Calculated properties

According to DFT-r2SCAN, an extra Sn atom in amorphous Ta50C25N25 (relaxed from the largest voids, mean over sites) (remark: a learned potential made the glass) has a Bader partial charge of tin at the transition state of the lowest-activation-energy hop of -0.08 e, a Bader volume of Sn at the saddle point of the lowest-barrier hop of 21.6 Å^3, a magnetic moment of Sn at the saddle point of the jump with the lowest migration barrier of 0.0 μB and a NN distance of Sn (saddle point, lowest-barrier hop) of 2.38 Å.
At the r2SCAN on r2SCAN+rVV10 geometries level, a Sn atom (in C6H18N3Sn; bonded to 3 N, and to N of the surface) of the adsorbed product of the step N-H* + Sn(NMe2)4 → N-Sn(NMe2)3* + HNMe2 on β-Si3N4(0001) surface with 6.0 NH2 and 6.0 NH groups per nm² (surface concentration Γ = 0.67 nm⁻²) (remark: the product may have lower forms) shows a ground-state q_Bader(Sn) of 2.10 e, a final-state Bader charge of Sn, including the core-hole charge of 2.32 e and a change in adsorbate Bader electron population from the ground state to the core-hole state (overestimates electron transfer) of 0.26.